Formula  Space group  Case  Theory  Remark  Result
Cs$_{2}$TaClBr$_{5}$  I4mm  chlorine-site iodine, 1 of 4 replaced  DFT (PBEsol)  -  DOS near E$_{F}$ (about ±0.4 eV) 0.751 states/eV per atom
ZrNb$_{5}$N$_{6}$  P$\bar{6}$m2  neutral missing nitrogen atom (site 3 of 3), periodic cell with 48 atoms  DFT (PBEsol)  -  DOS near E$_{F}$ (about ±0.4 eV) 0.320 states/eV per atom
In$_{2}$Te  P$\bar{3}$m1  (0001) face, 22.1 Å thick film  DFT (LDA)  -  DOS near E$_{F}$ (about ±0.2 eV) 0.282 states/eV per atom
Rb$_{2}$PdAgF$_{6}$  I4/mmm  neutral silver self-interstitial, 30-site supercell, all Δμ = 0 relative to the elemental phases  DFT (r2SCAN)  doubtful: it includes the strain energy of another functional's geometry  E$_{form}$ 2.13 eV
AuCu3  I4/mmm  (100) surface, 3.7 Å film  OFR2  doubtful  workfunction 4.83 eV
BaMg$_{6}$Ga$_{4}$  P$\bar{6}$m2  neutral missing magnesium atom (11-fold site), 33-site supercell, all Δμ = 0 relative to the elemental phases  DFT (r2SCAN)  -  E$_{form}$ 1.28 eV
Nb$_{2}$Co$_{2}$GaSb  I$\bar{4}$2d  (110) face, 8.2 Å thick film  DFT (r2SCAN)  -  workfunction 4.19 eV
Cs$_{2}$RhF$_{4}$Cl$_{2}$  I4/mmm  -  BEEF-vdW  doubtful: the gap is so narrow that the bands may be crossed or inverted  calculated band gap E$_{g}$ 0.14 eV
Pb$_{2}$In$_{3}$GaO$_{8}$  R$\bar{3}$m  -  DFT (r2SCAN)  -  V/N 14.5 Å³/atom
Ca$_{2}$CdO$_{3}$  Immm  (001) face, 20.0 Å thick film  OFR2  -  VBM depth below vacuum 3.31 eV
Cu$_{2}$In$_{2}$Sb  C2/m  (100) face, 4.3 Å thick film  DFT (PBEsol)  -  mean nearest-neighbour distance 2.656 Å; film thickness measured between the outermost atomic centers 3.382 Å; minimum interatomic distance 2.471 Å
Ba3PbO4  Amm2  -  r2SCAN+D3(BJ)  -  E$_{f}$ -2.51 eV/atom
La6Ag5Al  Cmmm  -  PET-MAD-S 1.6 (machine-learned potential)  -  V/N 27.4 Å³/atom
Ga2Al2P3As  Cmm2  -  hybrid DFT (HSE06)  -  calculated band gap E$_{g}$ 2.00 eV
CsNaPH  P3m1  (11-20) surface, 5.1 Å film  optB86b-vdW  doubtful: it includes the strain energy of another functional's geometry  surface energy σ 0.35 J m⁻²
CoPt$_{4}$  I4/m  -  PBEsol+SOC  -  magnetization M 0.55 μ_B/atom